According to r2SCAN, RuUSb (P-62m) (remark: the magnetic order is undecided) has a net magnetization of 0.75 Bohr magnetons per atom. According to r2SCAN, Mn<sub>2</sub>Cs<sub>8</sub>S<sub>9</sub> (P1) has a net magnetization of 0.00 Bohr magnetons per atom. According to r2SCAN, Mn2CoNi (Pm-3m) has a net magnetization of 2.26 Bohr magnetons per atom. At the r2SCAN level, LuNa<sub>3</sub>F<sub>6</sub> (P-31c) shows a net magnetization of 0.00 Bohr magnetons per atom. According to r2SCAN, Fe<sub>2</sub>BaSe<sub>3</sub> (Amm2) has a net magnetization of 0.00 Bohr magnetons per atom. At the PBE level, NaCdSb (Pnma) shows a net magnetization of 0.00 Bohr magnetons per atom. According to r2SCAN, OsMn (P6<sub>3</sub>/mmc) has a net magnetization of 0.00 Bohr magnetons per atom. According to r2SCAN, Ni<sub>2</sub>Li<sub>6</sub>N<sub>3</sub> (Amm2) (remark: the magnetic order is undecided) has a net magnetization of 0.00 Bohr magnetons per atom. According to r2SCAN, Ti2NbRh (Fm-3m) has a net magnetization of 0.28 Bohr magnetons per atom. According to r2SCAN+U, NiRbF<sub>3</sub> (P6<sub>3</sub>/mmc) (remark: the magnetic order is undecided) has a net magnetization of 0.40 Bohr magnetons per atom. Experiment gives NiRbF3 (6H hexagonal perovskite, P63/mmc) a saturation moment per atom of 0.152 μB (4.2 K). According to PBE, Sn<sub>2</sub>Nb<sub>3</sub>Ti<sub>3</sub> (R32) has a net magnetization of 0.05 Bohr magnetons per atom. At the PBE level, Zr<sub>5</sub>Ga<sub>2</sub>N<sub>3</sub> (R-3m) shows a net magnetization of 0.00 Bohr magnetons per atom. At the r2SCAN level, Hg<sub>2</sub>GdNaO<sub>4</sub> (C2/c) shows a net magnetization of 0.00 Bohr magnetons per atom. At the r2SCAN level, Zr<sub>2</sub>ScSi<sub>6</sub> (Cmcm) shows a net magnetization of 0.00 Bohr magnetons per atom. At the PBE level, W<sub>9</sub>P (Pmm2) shows a net magnetization of 0.00 Bohr magnetons per atom. At the PBE level, PbFCl-type LaOI shows a net magnetization of 0.00 Bohr magnetons per atom. According to r2SCAN+U, NbYO<sub>4</sub> (Cmcm) has a net magnetization of 0.00 Bohr magnetons per atom. According to r2SCAN+rVV10, BiBe<sub>2</sub>Ni<sub>4</sub>Mn<sub>3</sub> (P4/nmm) has a net magnetization of 0.00 Bohr magnetons per atom. According to PBE, LiTa2B6 (P6/mmm) has a net magnetization of 0.00 Bohr magnetons per atom. According to r2SCAN, NiZr<sub>2</sub>SiP (P6<sub>3</sub>/mmc) has a net magnetization of 0.00 Bohr magnetons per atom. At the PBE level, Co<sub>7</sub>Hf<sub>4</sub>Ge<sub>6</sub> (Im-3m) shows a net magnetization of 0.00 Bohr magnetons per atom. At the r2SCAN level, CaSrGe (Pnma) shows a net magnetization of 0.00 Bohr magnetons per atom. According to r2SCAN, Ga<sub>2</sub>Ir<sub>2</sub>Cs (I4/mmm) has a net magnetization of 0.00 Bohr magnetons per atom. At the r2SCAN level, GaNiCoMg (F-43m) shows a net magnetization of 0.00 Bohr magnetons per atom.